We ran DD-r2SCANH with spin-orbit coupling on rock-salt CsH and found that its DD-r2SCANH minimum direct gap minus fundamental gap is 0.00 eV.
We ran DD-r2SCANH with spin-orbit coupling on CsNbN2 (I-42d) and found that its DD-r2SCANH minimum direct gap minus fundamental gap is 0.08 eV.
When BaZnO2 (P3_121) is calculated with DD-r2SCANH with spin-orbit coupling, the DD-r2SCANH minimum direct gap minus fundamental gap is 0.02 eV.
We ran DD-r2SCANH with spin-orbit coupling on Bi3TeBr7 (P3m1) and found that its DD-r2SCANH minimum direct gap minus fundamental gap is 0.28 eV.
We ran DD-r2SCANH with spin-orbit coupling on CsB3O5 (P2_12_12_1) and found that its DD-r2SCANH minimum direct gap minus fundamental gap is 0.05 eV.
When LiInGeS4 (Pc) is calculated with DD-r2SCANH with spin-orbit coupling, the DD-r2SCANH minimum direct gap minus fundamental gap is 0.00 eV.
We ran DD-r2SCANH with spin-orbit coupling on BiGaO3 (Pm) and found that its DD-r2SCANH minimum direct gap minus fundamental gap is 0.68 eV.
When Pd2OCl2 (I4_1/amd) is calculated with DD-r2SCANH with spin-orbit coupling, the DD-r2SCANH minimum direct gap minus fundamental gap is 0.23 eV.
When Sr2GaNbO6 (I4/m) is calculated with DD-r2SCANH with spin-orbit coupling, the DD-r2SCANH minimum direct gap minus fundamental gap is 0.00 eV.
When SrLuCuTe3 (Cmcm) is calculated with DD-r2SCANH with spin-orbit coupling, the DD-r2SCANH minimum direct gap minus fundamental gap is 0.31 eV.
When LiBeSb (F-43m) is calculated with DD-r2SCANH with spin-orbit coupling, the DD-r2SCANH minimum direct gap minus fundamental gap is 1.00 eV.
When PbGeS3 (Cc) is calculated with DD-r2SCANH with spin-orbit coupling, the DD-r2SCANH minimum direct gap minus fundamental gap is 0.20 eV.
When AgC4N3 (Fdd2) is calculated with DD-r2SCANH with spin-orbit coupling, the DD-r2SCANH minimum direct gap minus fundamental gap is 0.22 eV.
We ran DD-r2SCANH with spin-orbit coupling on RbPb(CO3)Cl (P-6m2) and found that its DD-r2SCANH minimum direct gap minus fundamental gap is 0.00 eV.
We ran DD-r2SCANH with spin-orbit coupling on SrGeO3 (Pm-3m) and found that its DD-r2SCANH minimum direct gap minus fundamental gap is 0.69 eV.
We ran DD-r2SCANH with spin-orbit coupling on Ca2HgAsP (Cmc21) and found that its DD-r2SCANH minimum direct gap minus fundamental gap is 0.00 eV.
When CuInGeSe4 (I-4) is calculated with DD-r2SCANH with spin-orbit coupling, the DD-r2SCANH minimum direct gap minus fundamental gap is 0.00 eV.
We ran DD-r2SCANH with spin-orbit coupling on TlLaO2 (R-3m) and found that its DD-r2SCANH minimum direct gap minus fundamental gap is 0.00 eV.
We ran DD-r2SCANH with spin-orbit coupling on ordered Tl4BSe3Br0.5Cl0.5 (Amm2) and found that its DD-r2SCANH minimum direct gap minus fundamental gap is 0.05 eV.
We ran DD-r2SCANH with spin-orbit coupling on rhombohedral KNbO3 (R3m) and found that its DD-r2SCANH minimum direct gap minus fundamental gap is 0.91 eV.
When Hg3OI (P-1) is calculated with DD-r2SCANH with spin-orbit coupling, the DD-r2SCANH minimum direct gap minus fundamental gap is 0.00 eV.
We ran DD-r2SCANH with spin-orbit coupling on NaSnP (P63mc) and found that its DD-r2SCANH minimum direct gap minus fundamental gap is 0.81 eV.
We ran DD-r2SCANH with spin-orbit coupling on RaPoO3 (R3c) and found that its DD-r2SCANH minimum direct gap minus fundamental gap is 0.00 eV.
We ran DD-r2SCANH with spin-orbit coupling on marcasite-type OsSb2 and found that its DD-r2SCANH minimum direct gap minus fundamental gap is 0.36 eV.
When KLiZnS2 (I-4m2) is calculated with DD-r2SCANH with spin-orbit coupling, the DD-r2SCANH minimum direct gap minus fundamental gap is 0.04 eV.
When Cd3Se2Br2 (P-4m2) is calculated with DD-r2SCANH with spin-orbit coupling, the DD-r2SCANH minimum direct gap minus fundamental gap is 0.00 eV.
When MgGa2Si2O8 (Cmce) is calculated with DD-r2SCANH with spin-orbit coupling, the DD-r2SCANH minimum direct gap minus fundamental gap is 0.16 eV.
When Li7Ag2As3 (I-4m2) is calculated with DD-r2SCANH with spin-orbit coupling, the DD-r2SCANH minimum direct gap minus fundamental gap is 0.00 eV.
We ran DD-r2SCANH with spin-orbit coupling on Ga2SiAs2 (Imm2) and found that its DD-r2SCANH minimum direct gap minus fundamental gap is 0.03 eV.
When Cs2LiYF6 (Fm-3m) is calculated with DD-r2SCANH with spin-orbit coupling, the DD-r2SCANH minimum direct gap minus fundamental gap is 0.00 eV.
We ran DD-r2SCANH with spin-orbit coupling on CsWO3F (Cm) and found that its DD-r2SCANH minimum direct gap minus fundamental gap is 1.13 eV.
We ran DD-r2SCANH with spin-orbit coupling on NaLiCdO2 (P3m1) and found that its DD-r2SCANH minimum direct gap minus fundamental gap is 0.00 eV.